DFT results

According to r2SCAN, oxygen interstitial near the interface between orthorhombic Hf0.5Zr0.5O2(100) and amorphous SiO2 (0.2 Å into the orthorhombic Hf0.5Zr0.5O2 from interface 1, bonded to 1 Hf + 2 Zr at charge +1, bonded to 1 Hf + 2 Zr at charge -2) (remark: one site in one model; a metastable level in HSE06; the defect moves or rebonds away from this site; the same calculation in HSE06 missed its lab check) has a position of the 0/-1 level above the valence-band top of orthorhombic Hf0.5Zr0.5O2 of 1.77 eV and a position of the -1/-2 level above the valence-band top of orthorhombic Hf0.5Zr0.5O2 of 0.51 eV.
At the r2SCAN level, interstitial H near the interface of orthorhombic Hf0.5Zr0.5O2(100) on amorphous Al2O3 (2.1 Å into the amorphous Al2O3 from interface 2, bonded to 1 O at charge +1, bonded to 1 Al at charge -1) (remark: one site in one model; one charge is only metastable; the same calculation in HSE06 missed its lab check) shows a position of the +1/0 level above the valence-band top of orthorhombic Hf0.5Zr0.5O2 of 4.77 eV.